Calculated properties

Q: What does r²SCAN+rVV10 give for CrSe2 [P63/mmc]?
A: The me* is 1.50 m_e.

Task: estimate the HSE06 result for CuAl₂O₄ spinel.
Answer: me* 2.10 m_e

Task: estimate the r²SCAN+U result for BaCrO₃ [C222₁].
Answer: me* 39.00 m_e

Q: What does r²SCAN+U give for K2CeAcO4 [P2/m]?
A: The me* is 0.65 m_e.

Q: What does r²SCAN+U+rVV10 give for TlMnAsI₆ [P312]?
A: The me* is 0.73 m_e.

Task: estimate the r²SCAN+rVV10 result for MgHgCd2S4 [I-42m].
Answer: me* 0.19 m_e

Task: estimate the r2SCAN result for SmEuCuS₃ [Pnma].
Answer: me* 0.93 m_e

Q: What does r²SCAN+U give for Rb₃U₃Ge₂O₁₃ [P-62c]?
A: The me* is 7.70 m_e.

Q: What does r²SCAN+U+rVV10 give for CoSeO₄·5H₂O [P-1]?
A: The me* is 0.77 m_e.

Task: estimate the r²SCAN+U result for GdCrRuO₆ [Cc].
Answer: me* 21.00 m_e

Task: estimate the r²SCAN+U result for Rb₂UNbO₆ [Fm-3m].
Answer: me* 2.40 m_e

Q: What does r²SCAN+rVV10 give for Na₃LaAc₂Te₆ [C2/m]?
A: The me* is 0.48 m_e.

Task: estimate the r2SCAN result for NaMnSb [P4/nmm].
Answer: me* 1.20 m_e

Q: What does r2SCAN give for MgIn₂IrO₆ [R3]?
A: The me* is 6.70 m_e.

Q: What does r2SCAN give for KCuMgS₂ [P2/c]?
A: The me* is 0.69 m_e.

Q: What does r2SCAN give for NaMg3(HPO4)2(PO4) [C2/c]?
A: The me* is 0.48 m_e.

Task: estimate the r²SCAN+rVV10 result for PdPaBr₆ [C2/m].
Answer: me* 1.60 m_e

Task: estimate the r²SCAN+rVV10 result for Pa₆CCl₁₅ [I4mm].
Answer: me* 21.00 m_e

Task: estimate the r2SCAN result for GdBi₂O₄F [P4/mmm].
Answer: me* 0.30 m_e

Task: estimate the r²SCAN+rVV10 result for Y₂OTe₂ [Ibam].
Answer: me* 0.38 m_e

Q: What does r²SCAN+rVV10 give for C₈H₂₁O₄PS [P-1]?
A: The me* is 2.90 m_e.

Q: What does r²SCAN+U give for Ba2LaFe3O8 [P4/mmm]?
A: The me* is 2.50 m_e.

Q: What does r2SCAN give for PbGe(PO4)2 [C2/m]?
A: The me* is 0.61 m_e.

Q: What does r²SCAN+rVV10 give for SrAl2As2 [R-3m]?
A: The me* is 0.34 m_e.